Simulation summary

clean (100) surface of TiN, reaction LaCp3 → C15H14La* + H* (by C-H scission, with the H going to the surface's N; LaCp3 = tris(cyclopentadienyl)lanthanum), 1.16 nm² cell by r2SCAN+rVV10 -> Bader charge of the reacting Ti atom at the transition state 1.87 e, Bader charge of the reacting N atom at the transition state -1.73 e, Bader charge of the reacting C atom at the transition state -0.55 e, Bader charge of the reacting H atom at the transition state 0.36 e
bare C54-TiSi2(001), reaction MoCl5 → MoCl4* + Cl* at a full inhibitor layer of ethanol (bound by EtOH → C2H5O* + H*; 5.1 per nm²), less one molecule per cell,, 1.57 nm² cell by r2SCAN+rVV10 (remark: the inhibitors move aside, over an unknown barrier; the slab has a lower form) -> Bader charge of the reacting Ti atom at the transition state 1.42 e, Bader charge of the reacting Si atom at the transition state -0.45 e, Bader charge of the reacting Mo atom at the transition state 1.34 e, Bader charge of the reacting Cl atom at the transition state -0.61 e